At the PBEsol level, the barium magnesium phosphide BaMg5P4 [P-3m1, #164] (+2.25% strain along the [1-100] axis, no transverse cell relaxation) shows an E(ε) − E(0) of 3.352 meV/atom and a uniaxial tensile stress (negative in compression) of 2.144 GPa.
According to r²SCAN+SOC, Ni3Sn-type InSc3 has an average DOS within approximately ±0.2 eV of the Fermi level of 1.780 states/eV per atom.